Simulation summary

[r²SCAN+U fit to orders] Nd3FeO6 [Cmc21]: spin-wave bandwidth (total-energy mapping method) = 3 meV, Curie-Weiss temperature from energy mapping = 18 K, spin stiffness D (fit to magnetic orderings) = 7 meV Å²
[r²SCAN+rVV10 fit to orders] CrI3 [C2/m]: spin-wave bandwidth (total-energy mapping method) = 30 meV, Curie-Weiss temperature from energy mapping = 104 K, spin stiffness D (fit to magnetic orderings) = 36 meV Å²; vs measured: CrI3 (phase not stated): Curie-Weiss temperature = 70 K (powder)
[r²SCAN+U fit to orders] rutile MnF2: spin-wave bandwidth (total-energy mapping method) = 9 meV, Curie-Weiss temperature from energy mapping = -65 K, magnon velocity from energy mapping = 2.6 km s⁻¹, MFA antiferromagnetic transition temperature T_N by energy-mapping analysis = 77 K; vs measured: Curie-Weiss temperature = -80 K (approximate, magnetic susceptibility)
[r²SCAN+U fit to orders] perovskite RbMnF3: spin-wave bandwidth (total-energy mapping method) = 11 meV, Curie-Weiss temperature from energy mapping = -116 K, magnon velocity from energy mapping = 4.1 km s⁻¹, MFA antiferromagnetic transition temperature T_N by energy-mapping analysis = 106 K; vs measured: Curie-Weiss temperature = -119 K (cubic perovskite)
[r²SCAN+U fit to orders] TiVF6 [No. 14]: spin-wave bandwidth (total-energy mapping method) = 19 meV, Curie-Weiss temperature from energy mapping = 74 K, spin stiffness D (fit to magnetic orderings) = 93 meV Å²
[r²SCAN+U fit to orders] Ac2NiMnO6 [No. 225]: spin-wave bandwidth (total-energy mapping method) = 257 meV, Curie-Weiss temperature from energy mapping = 488 K, spin stiffness D (fit to magnetic orderings) = 184 meV Å²
[r²SCAN+U fit to orders] Ac2CoMnO6 [C2/m]: spin-wave bandwidth (total-energy mapping method) = 172 meV, Curie-Weiss temperature from energy mapping = 495 K, spin stiffness D (fit to magnetic orderings) = 222 meV Å²
[r²SCAN+U fit to orders] VO2 [No. 14]: spin-wave bandwidth (total-energy mapping method) = 142 meV, Curie-Weiss temperature from energy mapping = 181 K, spin stiffness D (fit to magnetic orderings) = 189 meV Å²; vs measured: Curie-Weiss temperature = -720 K
[r²SCAN+U fit to orders] LiMnO(PO4) [P-1]: spin-wave bandwidth (total-energy mapping method) = 25 meV, Curie-Weiss temperature from energy mapping = -103 K, magnon velocity from energy mapping = 10.5 km s⁻¹, MFA antiferromagnetic transition temperature T_N by energy-mapping analysis = 133 K
[r²SCAN+U fit to orders] rutile NiF2 [No. 136]: spin-wave bandwidth (total-energy mapping method) = 19 meV, Curie-Weiss temperature from energy mapping = -82 K, magnon velocity from energy mapping = 6.5 km s⁻¹, MFA antiferromagnetic transition temperature T_N by energy-mapping analysis = 71 K; vs measured: Curie-Weiss temperature = -116 K (tetragonal)
[r²SCAN+U fit to orders] LiNi2FeO4 [No. 139]: spin-wave bandwidth (total-energy mapping method) = 122 meV, Curie-Weiss temperature from energy mapping = -562 K, MFA antiferromagnetic transition temperature T_N by energy-mapping analysis = 678 K
[r²SCAN+U+rVV10 fit to orders] Rb3Mn2Cl7 [No. 139]: spin-wave bandwidth (total-energy mapping method) = 13 meV, Curie-Weiss temperature from energy mapping = -153 K, magnon velocity from energy mapping = 6.6 km s⁻¹
[r²SCAN+U fit to orders] Cu2CoCl4 [No. 121]: spin-wave bandwidth (total-energy mapping method) = 0.000 meV, Curie-Weiss temperature from energy mapping = -2 K, magnon velocity from energy mapping = 0.3 km s⁻¹, MFA antiferromagnetic transition temperature T_N by energy-mapping analysis = 2 K
[r²SCAN+U+rVV10 fit to orders] MnCl2 [No. 60]: spin-wave bandwidth (total-energy mapping method) = 16 meV, Curie-Weiss temperature from energy mapping = -132 K, magnon velocity from energy mapping = 6.1 km s⁻¹; vs measured: MnCl2 (R-3m): Curie-Weiss temperature = 3.1 K (fit to data above 0 C, magnetic susceptibility)
[r²SCAN+U fit to orders] Bi2NiMnO6 [No. 146]: spin-wave bandwidth (total-energy mapping method) = 104 meV, Curie-Weiss temperature from energy mapping = 194 K, spin stiffness D (fit to magnetic orderings) = 86 meV Å²; vs measured: Bi2NiMnO6 (monoclinic double perovskite, C2): Curie-Weiss temperature = 140 K (ceramic, approximate, at 10 kOe)
[r²SCAN+U fit to orders] Mg2VO4 [I41/amd]: spin-wave bandwidth (total-energy mapping method) = 5 meV, Curie-Weiss temperature from energy mapping = 4 K, spin stiffness D (fit to magnetic orderings) = 7 meV Å²